First-principles data

Calculations on Ge_Si in beta-N4Si3 (defect charge of -2) with DFT-r2SCAN yield a N Bader charge averaged over 3 atoms located 1.7 Å from the center of the defect of -2.15 e, a Bader charge of one N atom 2.6 Å from the defect center of -2.23 e, a Si Bader charge averaged over 6 atoms located 2.9 Å from the center of the defect of 3.10 e, a Bader charge of one N atom 2.9 Å from the defect center of -2.33 e, a Bader charge of one Si atom 3.6 Å from the defect center of 3.09 e and a Bader charge of one N atom 3.6 Å from the defect center of -2.34 e.
Calculations on the V_O–V_O complex in N2OSi2 [Cmc2_1, no. 36] (charge +2, atom: N with 3 Si at 1.65 to 1.77 Å, 2.7 Å from the defect) with DFT-r2SCAN (remark: the vacancy's electrons may be shared out unevenly) yield a net Bader charge on N in the ground state of -2.28 e and a Bader charge difference Δq of N (defective minus pristine crystal) of 0.03 e.
Calculations on the As_Si–N_O complex in low quartz (O2Si) (charge 0, atom: N with 1 As at 1.66 Å and 1 Si at 1.67 Å, part of the defect) with DFT-r2SCAN yield a net Bader charge on N in the ground state of -1.68 e.
With r2SCAN on r2SCAN+rVV10 geometries, we obtain for an N atom (in C4H10NSi; bonded to 2 C and Si, and to Ru of the surface) of reacted SiH3(NEt2) (split into C4H10NSi (on Ru) and 3 × H (on Ru)) on clean (0001) surface of ruthenium (adsorbate coverage of 0.99 per nm²) (remark: other products may be lower) a N Bader charge (ground state) of -1.41 e, a Bader charge of N with the core hole (hole charge included) of -1.29 e and a Bader electrons gained by the adsorbate upon core-hole creation (overestimates the charge transfer) of 0.81.